Simulation summary

1. Cd₂AsCl (space group P3m1), [0001] axis strained by +2%, remaining dimensions unchanged: DFT-PBEsol mean nearest-neighbour distance 2.610 Å, distance from cadmium to the closest atom in its first coordination shell 2.542 Å, longest center-to-vertex distance in the Cd coordination polyhedron 2.786 Å
2. HfVO₄ (space group I-4m2), keeping the TiVO₄ lattice: DFT-PBE mean nearest-neighbour distance 1.908 Å, mean distance d_avg of the 6 nearest atoms from the Hf site 2.017 Å
3. GaAl₃PSbAs₂ (space group Amm2), (001) plane strained biaxially by +3.6%, remaining dimensions unchanged: DFT-PBE mean nearest-neighbour distance 2.520 Å, distance from aluminum to the closest atom in its first coordination shell 2.473 Å, longest center-to-vertex distance in the Al coordination polyhedron 2.687 Å
4. WMo5N6 (space group C2/m), +1.5% shear strain between [100] and [010]: DFT-PBE mean nearest-neighbour distance 2.164 Å, distance from tungsten to the closest atom in its first coordination shell 2.157 Å, longest center-to-vertex distance in the W coordination polyhedron 2.184 Å